Computed values

| Formula | Space group | Theory | V/N [Å³/atom] |
|---|---|---|---|
| orthorhombic Ag5NiSn2 | Pmmn | DFT (PBEsol) | 17.2 |